With r2SCAN, we obtain for hexagonal Ca₃AuSn₃Ge₂(101̄0) surface [No. 189] (film thickness 6.5 Å) a mean nearest-neighbour distance of 2.887 Å, a distance between the top and bottom atomic planes of the slab of 5.014 Å and a shortest interatomic contact of 2.735 Å.
With r2SCAN, we obtain for tetragonal CaRuNiSi₂(100) surface [No. 119] (film thickness 7.9 Å) a mean nearest-neighbour distance of 2.439 Å, a distance between the top and bottom atomic planes of the slab of 6.161 Å and a shortest interatomic contact of 2.251 Å.
With r2SCAN, we obtain for the (101) surface of Ti5In4Al [P4/mmm] (5.8 Å film) a mean nearest-neighbour distance of 2.746 Å, a distance between the top and bottom atomic planes of the slab of 5.721 Å and a shortest interatomic contact of 2.602 Å.
With PBEsol, we obtain for the (010) surface of Cr4N [Fdd2] (6.9 Å film) a mean nearest-neighbour distance of 1.889 Å, a distance between the top and bottom atomic planes of the slab of 5.718 Å and a shortest interatomic contact of 1.826 Å.